Calculated properties

Calculations on a regular Si-O bond near the interface of SiO2 on Si0.75Ge0.25(001) strained to Si (0.6 Å into the Si0.75Ge0.25 from interface 1, total charge 0, reaction: Si-O + H2O → Si-OH + H-O) with HSE (remark: one path at one site in one model; the products have a lower arrangement; not checked against measurements) yield a FS energy referenced to the separated reactants, neutral site and gas-phase H2O of 1.54 eV.
With HISS, we obtain for a regular Hf-O bond near the interface of amorphous HfO2 on monolayer WSe2 (2.4 Å into the amorphous HfO2 from interface 1, total charge 0, reaction: Hf-O + H2O → Hf-OH + H-O) (remark: one path at one site in one model; the end is hardly a minimum; the products have a lower arrangement; not checked against measurements) a FS energy referenced to the separated reactants, neutral site and gas-phase H2O of 0.58 eV.
Calculations on intact Si–O bond near the amorphous SiO2/amorphous InGaZnO4 interface (0.1 Å into the amorphous InGaZnO4 from interface 2, total charge 0, reaction: Si-O + H2O → Si-OH + H-O) with r2SCAN+rVV10 (remark: one path at one site in one model; the products have a lower arrangement; not checked against measurements) yield a FS energy referenced to the separated reactants, neutral site and gas-phase H2O of 0.54 eV.
With HSE, we obtain for a regular As-As bond near the interface of Al2O3 on As-terminated In0.5Ga0.5As(001) (1.2 Å into the In0.5Ga0.5As from interface 2, the lower As-terminated (001) face of In0.5Ga0.5As against Al2O3, total charge 0, reaction: As-As + H2O → As-OH + H-As) (remark: one path at one site in one model; an end point may not be fully relaxed; the end is hardly a minimum; not checked against measurements) a FS energy referenced to the separated reactants, neutral site and gas-phase H2O of 0.68 eV.